First-principles data

At the r²SCAN+rVV10 level, Ca1 O6 Pb1 Zr2 (space group Pmm2) shows a calculated min. direct gap of 3.748 eV.
According to PBE+D3(BJ), ordered In₀.₅Ga₀.₅S (space group P6̄m2) (P = 1.5 GPa) has a change in cell volume of -4.199 %.